DFT results

crystal  system  functional  remark  average H–Ge ICOHP of added H bonded to 1 Ge [eV]  average H–Ge ICOBI of added H atoms coordinated to 1 Ge
initially bare Si0.5Ge0.5(100), with buckled dimers (p(2×2)), after adsorbing 3.3 H per nm²  1.23 nm² cell  r2SCAN+rVV10  from a provisional projection; one random arrangement of the alloy  -6.06  0.93